Simulation summary

Crystal & System & Method & Result \\
\hline
second transition state (TS2) of Ge–Si bond oxidation by the ClO⁻ anion in water, GeH(OH)$_{2}$–SiH$_{3}$ SiGe model cluster & 3 further explicit waters, etchant at 1 mol/L, multistep oxidation; at this point: Ge-O forms, Ge-Si breaks and O-Cl breaks & ωB97M-V/SMD//B3LYP-D4 & WBI of the Ge–Si bond to the leaving group 0.70; IAO charge on the central Ge atom 0.93 e; net atomic charge of the leaving Si from IAO population analysis 0.62 e; Ge-O Wiberg bond order (forming bond) 0.11 \\
the first intermediate in the aqueous oxidation of the Ge-Si bond of GeH2(SiH3)-SiH3 (a cluster model of SiGe) by HO2⁻ & 4 further explicit waters, etchant at 1 mol/L, multistep oxidation; at this point: with the bond whole & ωB97M-V/SMD//B3LYP-D4 & WBI of the Ge–Si bond to the leaving group 0.90; IAO charge on the central Ge atom -0.01 e; net atomic charge of the leaving Si from IAO population analysis 0.58 e \\